Calculated properties

compound, system, theory, remark, nuclear quadrupole coupling constant C_Q of ⁷¹Ga [MHz], η_Q
amorphous indium gallium oxide with an atomic In:Ga ratio of 1:5, "Ga atom (bonded to 5 O; 3.45 Å from the defect) at an O vacancy holding one H (charge -1; as H on metal; the missing O was bonded to 1 In and 2 Ga; nearest metals In at 1.8 Å, Ga at 2.0 Å, Ga at 2.2 Å, Ga at 3.3 Å and Ga at 3.5 Å)", r2SCAN, "such values missed their lab check; a learned potential made the glass; metals trap two of the electrons, and in HSE06 such forms are almost never as stable as charge +1", 15.8, 0.51
amorphous indium gallium oxide with an atomic In:Ga ratio of 1:2, "Ga atom (bonded to 5 O at 1.86 to 2.03 Å), defect-free, quenched sample 8", r2SCAN, "such values missed their lab check; a learned potential made the glass; the sign means little, as η is near 1", 13.0, 0.92
amorphous gallium zinc oxide with an atomic Ga:Zn ratio of 1:1, "Ga atom (with a share of the trapped electrons; neighbours O at 1.86, 1.97 and 2.11 Å; nearest metal Zn at 2.59 Å; 1.55 Å from the defect) at an O vacancy (charge 0; the missing O was bonded to 2 Ga and 1 Zn; nearest metals Ga at 1.6 Å, Zn at 1.7 Å, Ga at 2.8 Å, Zn at 3.0 Å and Ga at 3.2 Å)", r2SCAN, such values missed their lab check; a learned potential made the glass, -30.4, 0.66